Within HSE06 hybrid DFT, Sr₂Sb₂O₅ (space group C2/m) is found to have a softest optical mode frequency at q = 0 (negative if unstable) of 57.30 cm⁻¹.
Within TPSS, InAlSe3 (space group Cc) (remark: doubtful: it includes the strain energy of another functional's geometry) is found to have an E_form of -0.70 eV per atom.
NbNi₂ (space group P6/mmm) (at 12 GPa) was studied in HSE06 hybrid DFT, where its calculated energy band gap equals 0.00 eV.
Within r2SCAN meta-GGA, TiIn (space group P4/mmm) is found to have a DOS within ~0.2 eV of EF of 0.701 states/eV per atom and a ⟨vF⟩ of 4.121 10⁵ m/s.
Within AM05, palmierite-type barium orthovanadate is found to have a calculated energy band gap of 3.74 eV. Measurements on it find an optical gap of 4.0 eV (rhombohedral, fundamental absorption boundary, optical absorption).
Within DFT (PBEsol), Ti₂HfC₃ (space group Immm) is found to have a longitudinal sound velocity vl (polycrystalline) of 7.898 km/s, an isotropic aggregate VS of 4.770 km/s and an elastic-constant Debye temperature TD of 712.2 K.
Ni₆Cu₂C (space group Fm-3m) was studied in r2SCAN meta-GGA, where its electron-phonon coupling strength λ equals 0.048 and its electronic mean free path ℓ at room temperature equals 31.36 nm.
Within DFT (PBEsol), V7Ir (space group I4/mmm) (remark: without LO-TO splitting) is found to have an ω_max(Γ) of 318 cm⁻¹.
SrIn₂P₂ (space group R-3m) was studied in r2SCAN+rVV10, where its calculated energy band gap equals 0.62 eV.
Within r2SCAN meta-GGA, ScAsSe₃ (space group P2₁/m) is found to have an E_form of -1.00 eV per atom.
LaPtSbO₆ (space group P312) was studied in TASK, where its calculated Eg^dir equals 3.143 eV.
Within AM05, chalcopyrite zinc germanium phosphide (-1.5% biaxial strain in the (001) plane) is found to have a strain energy of 3.982 meV per atom and an average in-plane normal stress (+ tensile, − compressive) of -2.104 GPa.
Sn3S3Se2Te (space group P3m1) was studied in r2SCAN meta-GGA (remark: doubtful: it includes the strain energy of another functional's geometry), where its E_form equals -0.38 eV per atom.
Within DFT (PBEsol), Al₃PO₇ (space group R3m) is found to have a calculated energy band gap of 5.32 eV.
Within rMGGAC, zincblende aluminum arsenide (space group F-43m) (+2.4% shear strain between [001] and [110]) is found to have a calculated energy band gap of 2.13 eV. In the lab, unstrained AlAs (F-43m) shows a band gap of 2.2 eV (298 K).
Within r2SCAN+D3(BJ), HfSnSe₂Te₂ (space group P-3m1) (-3.6% uniaxial strain along [0001]) is found to have an average volume per atom of 27.6 Å³/atom.
In3AlAsSb3 (space group P3m1) was studied in WC (remark: doubtful: it includes the strain energy of another functional's geometry), where its E_form equals -0.10 eV per atom.
Within r2SCAN meta-GGA, Pb2SeTe (space group Pmm2) (+0.8% uniaxial strain along [010]) is found to have an average volume per atom of 33.0 Å³/atom.
Within DFT-LDA, Al₂AsSb (space group R3m) is found to have a hole effective mass (harmonic mean over directions) of 0.222 m_e.
Within r2SCAN meta-GGA, LaMo2Si2C (space group P4/mmm) is found to have an E_form of -0.53 eV per atom.
Within DFT (PBEsol), VSCl (space group C2/m) is found to have a total magnetic moment per atom of 0.15 μB per atom.
Within HSE06 hybrid DFT, AgCuSn₂ (space group P4/mmm) (remark: without LO-TO splitting) is found to have an ω_max(Γ) of 115 cm⁻¹.
BaMn₂Sb₂O (space group P4/mmm) (on the lattice of BaMn2As2O) was studied in DFT-LDA, where its DOS within ~0.4 eV of EF equals 0.707 states/eV per atom and its maximum local spin moment equals 2.736 μB.
Within r2SCAN+SOC, MoRh₆Sn (space group P4/mmm) (on the lattice of MoRh6Ga) is found to have a DOS within ~0.2 eV of EF of 0.598 states/eV per atom.